Computed values

CoMnGe2 (#11) by r²SCAN -> formation enthalpy -0.12 eV/atom
Li5BO4 (#61) by r²SCAN -> formation enthalpy -2.25 eV/atom
MoSi2O6 (#12), spin-unpolarized by r²SCAN+rVV10 -> formation enthalpy -2.63 eV/atom
Fr6Te2S (#139) by r²SCAN+rVV10 -> formation enthalpy -1.14 eV/atom
GaRuMn3Sb5 (#160) by r²SCAN+rVV10 -> formation enthalpy -0.14 eV/atom
Na3TbHfO5 (P4/nmm) by r²SCAN -> formation enthalpy -2.61 eV/atom
LaTiSbS6 (P-1) by r²SCAN+rVV10 -> formation enthalpy -1.24 eV/atom
Y2Si (#140) by r²SCAN -> formation enthalpy -0.58 eV/atom
InRhRuSb4 (#99) by r²SCAN+rVV10 -> formation enthalpy -0.12 eV/atom
FeHfP (#189) by r²SCAN -> formation enthalpy -0.97 eV/atom
NiV3Sb5 (#12) by r²SCAN+rVV10 -> formation enthalpy -0.12 eV/atom
MnP-type vanadium monoarsenide, spin-unpolarized by r²SCAN -> formation enthalpy -0.57 eV/atom
HgBaNaSb (#129) by r²SCAN -> formation enthalpy -0.78 eV/atom
Si2CO2 (P21) by r²SCAN+rVV10 -> formation enthalpy -1.89 eV/atom
TcZr (#221) by r²SCAN -> formation enthalpy -0.40 eV/atom
Cu3Ge (Pm-3m) by r²SCAN -> formation enthalpy 0.03 eV/atom
Au3SbSe4 (#221) by r²SCAN+rVV10 -> formation enthalpy 0.12 eV/atom
AgGaSiO5 (Pmma) by r²SCAN -> formation enthalpy -1.72 eV/atom
HgCuO2 (#12) by r²SCAN+U -> formation enthalpy -0.61 eV/atom
FeBSe3 (#148) by r²SCAN+rVV10 -> formation enthalpy -0.23 eV/atom
SnRhFeLi (#216) by r²SCAN -> formation enthalpy -0.32 eV/atom
LaVAl2 (Cmcm) by r²SCAN -> formation enthalpy -0.24 eV/atom
Bi4Ba3 (#12), spin-unpolarized by r²SCAN -> formation enthalpy -0.96 eV/atom
WRuO4N (#2) by r²SCAN+rVV10 -> formation enthalpy -1.53 eV/atom
Zn2AlO2(AsO4) (Pbcm) by r²SCAN+rVV10 -> formation enthalpy -2.03 eV/atom
Ga3O4 (#58) by r²SCAN -> formation enthalpy -1.98 eV/atom
RuFe3CaSrSi4 (#129) by r²SCAN -> formation enthalpy -0.39 eV/atom
Mo2MgN4 (#51) by r²SCAN -> formation enthalpy -0.50 eV/atom
NbAgSiS4 (#51) by r²SCAN+rVV10 -> formation enthalpy -0.74 eV/atom
CrGa2O5 (#12) by r²SCAN+U+rVV10 -> formation enthalpy -2.12 eV/atom
WOI2 (#12) by r²SCAN+rVV10 -> formation enthalpy -0.78 eV/atom
Sc2Zn2S5 (#8) by r²SCAN+rVV10 -> formation enthalpy -1.65 eV/atom